Calculated properties

r²SCAN + one-dimensional multiphonon theory with HSE06 coupling run on monoclinic Ga₂O₃, point defect C_{O}, on the O site with 3 Ga neighbours at a mean 1.91 Å, net spin 1 μB at charge +3 and 0 μB at charge +2, in a metastable form at charge +3 (remark: it has rearranged away from the named sites; one charge is never the lowest (negative U); other routes probably dominate; such values missed their lab check badly, and real capture can be far faster) finished: direct nonradiative multiphonon electron capture cross section at T = 300 K, initial charge state +3 = 6.6e-16 cm²
HISS + one-dimensional multiphonon theory with HSE06 coupling run on beta-Si₃N₄ (space group P6₃/m), point defect Sn_{Si}, net spin 0 μB at charge 0 and 1 μB at charge -1 (remark: one charge is never the lowest (negative U); near or past the s-wave limit, so it only shows fast capture; such values missed their lab check badly, and real capture can be far faster) finished: direct nonradiative multiphonon electron capture cross section at T = 300 K, initial charge state 0 = 2.8e-15 cm²
HISS + one-dimensional multiphonon theory with HSE06 coupling run on alpha-quartz SiO2 (space group P3221), F on O's site, net spin 1 μB at charge 0 and 0 μB at charge -1, in a metastable form at charge 0 (remark: one charge is never the lowest (negative U); it has rearranged away from the named sites; one vibration describes it poorly; from an extrapolated curve; other routes probably dominate; such values missed their lab check badly, and real capture can be far faster) finished: direct multiphonon-emission cross section for valence-band hole capture at 300 K, q = -1 = 1.4e-21 cm²
DD-r²SCAN + one-dimensional multiphonon theory with HSE06 coupling run on monoclinic HfO₂ (space group P2₁/c), point defect Bᵢ, net spin 0 μB at charge +1 and 1 μB at charge 0 (remark: one charge is never the lowest (negative U); from an extrapolated curve; near or past the s-wave limit, so it only shows fast capture; such values missed their lab check badly, and real capture can be far faster) finished: direct nonradiative multiphonon electron capture cross section at T = 300 K, initial charge state +1 = 1.3e-12 cm²
HSE06 + one-dimensional multiphonon theory run on ZnGaInO₄ (space group P2/m), point defect Ag_{Ga}, with its cations ordered, net spin 1 μB at charge -1 and 0 μB at charge -2 (remark: depends on where the coupling is taken; such values missed their lab check badly, and real capture can be far faster) finished: direct nonradiative multiphonon electron capture cross section at T = 300 K, initial charge state -1 = 4.5e-19 cm², direct nonradiative multiphonon electron capture cross section at T = 150 K, initial charge state -1 = 6.4e-21 cm², direct nonradiative multiphonon electron capture cross section at T = 450 K, initial charge state -1 = 2.9e-18 cm², electron trapping coefficient at 300 K via direct multiphonon emission, trap charge state -1 prior to capture = 1.1e-11 cm³/s, apparent activation energy for thermally activated electron capture, from σ_n(T) near 300 K, capture at charge -1 = 0.14 eV
HISS + one-dimensional multiphonon theory with HSE06 coupling run on alpha-GaN, Si_{Ga}–V_{N} complex, net spin 1 μB at charge +3 and 0 μB at charge +2, in a metastable form at charge +2 (remark: one charge is never the lowest (negative U); the pair isn't bound at some charges; other routes probably dominate; the repulsion is overstated; such values missed their lab check badly, and real capture can be far faster) finished: direct multiphonon-emission cross section for valence-band hole capture at 300 K, q = +2 = 4.9e-21 cm²
DD-r²SCAN + one-dimensional multiphonon theory with HSE06 coupling run on diamond cubic Si, Au_{Si}–Sb_{Si} complex, net spin 2 μB at charge 0 and 1 μB at charge -1 (remark: the spin is unsure; from an extrapolated curve; other routes probably dominate; such values missed their lab check badly, and real capture can be far faster) finished: direct multiphonon-emission cross section for valence-band hole capture at 300 K, q = -1 = 1e-21 cm²
HSE06 + one-dimensional multiphonon theory run on 4H-SiC, Mg_{Si}–V_{C} complex, on the hexagonal site of C and the quasi-cubic site of Si, net spin 1 μB at charge -1 and 0 μB at charge -2, in a metastable form at charge -1 (remark: such values missed their lab check badly, and real capture can be far faster) finished: direct nonradiative multiphonon electron capture cross section at T = 300 K, initial charge state -1 = 2.6e-16 cm², direct nonradiative multiphonon electron capture cross section at T = 150 K, initial charge state -1 = 8.5e-17 cm², direct nonradiative multiphonon electron capture cross section at T = 450 K, initial charge state -1 = 4e-16 cm², electron trapping coefficient at 300 K via direct multiphonon emission, trap charge state -1 prior to capture = 5.2e-09 cm³/s, apparent activation energy for thermally activated electron capture, from σ_n(T) near 300 K, capture at charge -1 = 0.03 eV
HSE06 + one-dimensional multiphonon theory run on sinoite (Si₂N₂O), point defect Hᵢ, net spin 0 μB at charge +1 and 1 μB at charge 0 (remark: a lower electronic state was found; one charge is never the lowest (negative U); the carrier changes its orbital on the way; one vibration describes it poorly; such values missed their lab check badly, and real capture can be far faster) finished: direct multiphonon-emission cross section for valence-band hole capture at 300 K, q = 0 = 9.7e-16 cm², direct multiphonon-emission cross section for valence-band hole capture at 150 K, q = 0 = 1.2e-15 cm², direct multiphonon-emission cross section for valence-band hole capture at 450 K, q = 0 = 9.2e-16 cm², nonradiative hole capture coefficient at 300 K, direct multiphonon emission, for a centre initially in charge state 0 = 7.5e-09 cm³/s, activation energy of the hole capture cross section near 300 K for charge state 0 = 0.00 eV
HSE06 + one-dimensional multiphonon theory run on HfZrO4 (space group Pc), Cu on Hf's site, net spin 2 μB at charge -1 and 1 μB at charge -2 (remark: the host also self-traps holes; near or past the s-wave limit, so it only shows fast capture; such values missed their lab check badly, and real capture can be far faster) finished: direct multiphonon-emission cross section for valence-band hole capture at 300 K, q = -2 = 3.4e-14 cm², direct multiphonon-emission cross section for valence-band hole capture at 150 K, q = -2 = 4.8e-14 cm², direct multiphonon-emission cross section for valence-band hole capture at 450 K, q = -2 = 3.1e-14 cm², nonradiative hole capture coefficient at 300 K, direct multiphonon emission, for a centre initially in charge state -2 = 2.5e-07 cm³/s, activation energy of the hole capture cross section near 300 K for charge state -2 = -0.01 eV
HSE06 + one-dimensional multiphonon theory run on monoclinic ZrO2 (space group P21/c), interstitial H, net spin 1 μB at charge 0 and 0 μB at charge -1, in a metastable form at charge 0 (remark: one charge is never the lowest (negative U); the host also self-traps holes; other routes probably dominate; near or past the s-wave limit, so it only shows fast capture; depends on where the coupling is taken; such values missed their lab check badly, and real capture can be far faster) finished: direct multiphonon-emission cross section for valence-band hole capture at 300 K, q = -1 = 8.4e-16 cm², direct multiphonon-emission cross section for valence-band hole capture at 150 K, q = -1 = 8.6e-16 cm², direct multiphonon-emission cross section for valence-band hole capture at 450 K, q = -1 = 1.3e-15 cm², nonradiative hole capture coefficient at 300 K, direct multiphonon emission, for a centre initially in charge state -1 = 5.4e-09 cm³/s, activation energy of the hole capture cross section near 300 K for charge state -1 = 0.02 eV